According to r2SCAN meta-GGA, a Zn atom (with a share of the trapped electrons; neighbours O at 1.99, 2.00 and 2.19 Å; nearest metal Ga at 2.44 Å; 1.75 Å from the defect) at an O vacancy (charge 0; the missing O was bonded to 1 Ga and 3 Zn; nearest metals Ga at 1.6 Å, Zn at 1.7 Å, Zn at 2.6 Å, Zn at 2.8 Å and Ga at 3.2 Å) in amorphous Ga-Zn-O with Ga:Zn = 1:5 (remark: not checked against measurements; a learned potential made the glass; with the core hole its sign may differ) has an initial-state Zn 1s binding-energy shift (relative to its element's mean in the defect-free film) of 0.62 eV and an initial-state Zn 1s binding-energy shift (relative to the same atom without the defect) of 0.79 eV. According to r2SCAN meta-GGA, a Zn atom (bonded to 4 O; 3.70 Å from the defect) at an O vacancy holding one H (charge -1; as H on metal; the missing O was bonded to 2 In and 1 Zn; nearest metals In at 1.8 Å, In at 1.9 Å, Zn at 2.2 Å, Ga at 3.3 Å and Zn at 3.5 Å) in a-InGaZnO4 (cooling rate 3 K/ps) (remark: not checked against measurements; a learned potential made the glass; it may ionize in a larger cell; metals trap two of the electrons, and in HSE06 such forms are almost never as stable as charge +1; without the cell's charged background, about 0.2 eV higher per unit of positive charge; with the core hole its sign may differ) has an initial-state Zn 1s binding-energy shift (relative to its element's mean in the defect-free film) of 0.14 eV and an initial-state Zn 1s binding-energy shift (relative to the same atom without the defect) of 0.04 eV. At the r2SCAN meta-GGA level, a Zn atom (bonded to 4 O; 3.68 Å from the defect) (the lower in shift of 2 such) at an O vacancy with one H 4.2 Å away (charge -1; as H on metal; the missing O was bonded to 1 Ga and 3 Zn; the metals nearest to the vacant site are Zn at 1.4 Å, Zn at 1.4 Å, Zn at 1.6 Å, Zn at 3.4 Å and Zn at 3.4 Å) in amorphous oxide with a metal composition of In:Ga:Zn = 1:3:6 (remark: not checked against measurements; a learned potential made the glass; metals trap two of the electrons, and in HSE06 such forms are almost never as stable as charge +1; without the cell's charged background, about 0.2 eV higher per unit of positive charge; with the core hole its sign may differ) shows an initial-state Zn 1s binding-energy shift (relative to its element's mean in the defect-free film) of 0.01 eV and an initial-state Zn 1s binding-energy shift (relative to the same atom without the defect) of 0.08 eV. At the r2SCAN meta-GGA level, a Zn atom (bonded to 4 O; 3.81 Å from the defect) at an O vacancy holding one H (charge +1; as H on metal; the missing O was bonded to 1 Ga and 3 Zn; nearest metals Ga at 1.8 Å, Zn at 2.3 Å, Zn at 2.4 Å, Zn at 2.5 Å and Zn at 3.6 Å) in amorphous Ga-Zn-O with Ga:Zn = 1:2 (remark: not checked against measurements; a learned potential made the glass; without the cell's charged background, about 0.2 eV higher per unit of positive charge; with the core hole its sign may differ) shows an initial-state Zn 1s binding-energy shift (relative to its element's mean in the defect-free film) of -0.14 eV and an initial-state Zn 1s binding-energy shift (relative to the same atom without the defect) of -0.10 eV.